Computed values

HSE06 ΔSCF on r2SCAN geometries gives substitutional C on the O site (C$_\text{O}$) in rutile tin(IV) oxide (charge +2, atom: Sn with 3 O at 2.02 to 2.32 Å and 1 C at 2.10 Å, 1.2 Å from the defect) (remark: such values missed their lab check, which had only other elements) a binding-energy shift of the Sn 3d photoemission peak from its position in the defect-free material of 0.22 eV.
ωB97X-D3(BJ) gives gaseous FeI(CO)⁻ (triplet, anion of: carbonyliodoiron) a Fe–I distance of 2.514 Å, a Fe–C distance of 1.717 Å and a C–Fe–I angle of 180 °.
RPBE//rev-vdW-DF2 gives Si-terminated C54-TiSi$_2$(111) with an adlayer of N(CH$_3$)$_2$ (slab cell with a surface area of 1.36 nm²) (remark: not checked against measurements; the surface itself rearranges) a ΔE$_f$ per adsorbate at θ = 5.9 nm⁻² (ref. CH$_4$(g), NH$_3$(g), H$_2$(g)) of 2.89 eV.
ωB97M-V//r2SCAN+rVV10 gives the reaction OH* + triazole → C2H2N3* + H2O (triazole = 1,2,4-triazole) on amorphous HfO$_2$ surface with an OH density of 6.7 nm⁻² (in-plane cell area 1.19 nm²) (remark: r2SCAN+rVV10 missed its lab check on barriers; a lower path may exist; one patch of a glass that a learned potential made) an activation energy E$_a$ referenced to the adsorbed state of 0.85 eV and an apparent activation energy relative to the separated reactants of -0.75 eV.
r2SCAN+rVV10 gives the etch reaction Mo(s) + 2 Hacac(g) → Mo(acac)2(g) + H2(g) of Mo(s) (Im-3m) an energy change of the overall reaction per etched atom of 1.36 eV.
scalar-relativistic PBE0 predicts that the carbon–bromine neutral-atom pair in isolation (collision: head-on, energy: CM frame, electronic state: lowest found) (remark: not checked against measurements) has a distance of closest approach at 1 eV of 1.374 Å, a distance of closest approach at 3 eV of 1.320 Å, a distance of closest approach at 10 eV of 1.201 Å, a distance of closest approach at 30 eV of 1.036 Å, a distance of closest approach at 100 eV of 0.807 Å and a distance of closest approach at 300 eV of 0.578 Å.
RPBE gives substitutional C on the Si site (C$_\text{Si}$) in ditantalum silicide (I4/mcm) (remark: not checked against measurements) a formation energy relative to the most stable C site in the extreme Ta-rich limit, where a native defect has zero formation energy of 0.00 eV, a formation energy relative to the most stable C site in the extreme Si-rich limit, where a native defect has zero formation energy of 1.34 eV and a formation energy above that of the most favorable C site, for chemical potentials at the middle of their allowed range of 0.00 eV.
transition-state theory on rev-vdW-DF2//r2SCAN+rVV10 predicts that the reaction O-H* + HfCp2Me2 → O-Hf(C5H5)Me2* + CpH (HfCp2Me2 = bis(cyclopentadienyl)dimethylhafnium) on hydroxylated m-ZrO$_2$($\bar{1}$11) surface (4.5 bridging OH/nm²) (at a gas pressure of 10 Pa, in a 1.33 nm² simulation cell) (remark: this method missed its lab check on sticking probabilities; a lower path may exist; includes a rearrangement of the surface; with estimated vibrations) has a log10 of the site-normalized net reaction rate in s⁻¹ at 150 °C, with competing channels neglected of -1.9, a log10 of the site-normalized net reaction rate in s⁻¹ at 250 °C, with competing channels neglected of -2.0, a log10 of the site-normalized net reaction rate in s⁻¹ at 350 °C, with competing channels neglected of -2.0 and a log10 of the site-normalized net reaction rate in s⁻¹ at 450 °C, with competing channels neglected of -2.0.
ωB97M-V/SMD//B3LYP-D4 predicts that the aqueous etch step in which HF breaks the Si-N bond of SiF$_2$-NH in silicon nitride modeled as the ring cluster SiF$_2$NH(SiH$_2$NH)$_2$ (explicit solvation by 3 further H2O, 1 mol dm⁻³ etchant, by an associative mechanism) (remark: this method missed its lab check) has an electronic energy of the pre-reaction complex with respect to the separated reactants of -24.2 kJ mol⁻¹, an electronic energy of TS1 (Si–F bond formation and H transfer) relative to the separated reactants of -10.2 kJ mol⁻¹, an electronic energy of formation of the first intermediate (adduct) from the isolated reactants of -61.9 kJ mol⁻¹, a ΔE(TS2, 2 H transfers) relative to separated reactants of -29.8 kJ mol⁻¹, a ΔE$_{elec}$ of INT2 (adduct) vs. separated reactants of -82.2 kJ mol⁻¹ and a TS3 electronic energy referenced to the free reactants (Si-O bond-forming step) of -64.9 kJ mol⁻¹.
r2SCAN predicts that a Ga atom (bonded to 4 O; to 5 O without the defect; 3.80 Å from the defect) at interstitial H (charge -1; as H on metal; nearest metals Ga at 1.5 Å, Ga at 2.9 Å, Ga at 2.9 Å, Ga at 3.0 Å and Ga at 3.3 Å) in amorphous-phase Ga$_2$O$_3$ (remark: not checked against measurements; a learned potential made the glass; usually not the lowest form at this charge; without the cell's charged background, about 0.2 eV higher per unit of positive charge; with the core hole its sign may differ) has an initial-state ΔBE(Ga 1s) vs. the Ga mean in the defect-free film of -0.26 eV and a defect-induced initial-state shift in the Ga 1s binding energy of the same atom of -0.16 eV.
LDA predicts that wurtzite-type GaN with charge-balanced vacancy concentrations of 2.08% on the cation sublattice and 2.08% on the N sublattice (stress-free conditions, Ga$_{47}$N$_{47}$ computational cell, concerted polarization reversal of the whole cell via the layered hexagonal geometry) (remark: not checked against measurements) has a switching barrier E$_b$ of 414.0 meV per formula unit and a relative energy of the reversed state (initial state = 0, dopants not redistributed) of -0.1 meV per formula unit.
HSE06 on r2SCAN geometries predicts that Sn-doped GaN (P63mc, 6.25% of Ga sites substituted, 2.7×10²¹ cm⁻³) (without spin-orbit coupling, periodic arrangement of neutral dopant atoms, undoped bulk r2SCAN cell dimensions) (remark: not checked against measurements) has a Fermi energy above the conduction band edge for jellium doping of the pure host to the same electron density of 1.992 eV.